Computed values

Within AM05+U, CaEuFe4Si4 [Cmmm] is found to have an average DOS within approximately ±0.4 eV of the Fermi level of 1.027 states/eV per atom, a DOS spin polarization near EF of -16.71 % and a maximum site-projected spin moment of 6.645 Bohr magnetons.
Within SevenNet-0+D3(BJ) (machine-learned potential), Pd substituting for Ga in 2H beta-GaSe (site fraction 1/16) (remark: doubtful) is found to have an energy of substitution of 0.95 eV.
V2W4CN5 [P3m1] was studied in HSE, where its formation energy from the elements equals -0.47 eV per atom.
Within r²SCAN, a neutral vacancy on the Pd sublattice (12-fold site) in La2Pd5Ge2 [P4/mmm] (36-atom simulation cell) is found to have a largest displacement of a host atom of 0.291 Å.
Cd6Zn2S2AsSe5 [Pm] (close pair) was studied in PBEsol0 (remark: doubtful: the k-mesh, or the interpolation on it, may be too coarse), where its net μ_spin per cell equals 0.500 Bohr magnetons and its maximum site-projected spin moment equals 0.071 Bohr magnetons.
Within MACE-MPA-0 (machine-learned potential), a neutral vacancy on the Pt sublattice in RhPt [I4_1/amd] (32-site supercell, μ_Pt at the Pt-rich limit) is found to have an E_f of 1.50 eV.
Within AM05, a neutral Zn vacancy in CuZn2P2O8 [P-1] (26-atom cell) is found to have a calculated widest DOS gap near the Fermi level EF of 3.538 eV and a calculated energy of the lowest unoccupied state relative to the highest occupied state of 0.368 eV.
A neutral Ti-on-Ge antisite defect in TiIrCoGe [I-4m2] (pure-element reservoirs, 32-atom supercell) was studied in vdW-DF-C09 (remark: doubtful: it includes the strain energy of another functional's geometry), where its E_f equals -0.20 eV.
Co substituting for Cu in Ag2CuVTe4 [P-42m] (site fraction 1/4) was studied in r²SCAN, where its net μ_spin per cell equals 2 Bohr magnetons and its maximum site-projected spin moment equals 2.006 Bohr magnetons.
BaAuSn(1 0 0) surface [Imm2] (4.9 Å thick film) was studied in HSE, where its calculated band gap equals 0.35 eV.
Within r2SCAN+SOC, Rh2Pt [Pnma] is found to have an average DOS within approximately ±0.4 eV of the Fermi level of 1.467 states/eV per atom.
Within r²SCAN, MgSnF6 [P4/mmm] is found to have a lattice parameter a of 4.001 Å, a unit-cell edge length c of 8.017 Å, a density ρ of 3.326 g cm⁻³, an average nearest-neighbor distance of 1.958 Å and an average distance from Mg to its 6 nearest neighbors of 2.040 Å.
Within r²SCAN, tau-MnAl [P4/mmm] is found to have an average DOS within approximately ±0.4 eV of the Fermi level of 0.523 states/eV per atom, a DOS spin polarization near EF of -40.77 % and a maximum site-projected spin moment of 2.849 Bohr magnetons. In the lab, MnAl (τ, P4/mmm) shows an ordered moment of 1.94 μB (for Mn).
Within r²SCAN, CaAl2O4(0 1 0) surface [P2_1/m] (7.5 Å thick film) is found to have an IP of 5.59 eV.
Pt2CuAl3 [P-4m2] was studied in HISS, where its average DOS within approximately ±0.4 eV of the Fermi level equals 0.304 states/eV per atom.
Within r²SCAN, Co4Pt5Cu [P4/mmm] is found to have a lattice parameter a of 2.692 Å, a unit-cell edge length c of 18.45 Å, a density ρ of 15.83 g cm⁻³, an average nearest-neighbor distance of 2.639 Å and a smallest interatomic separation of 2.617 Å.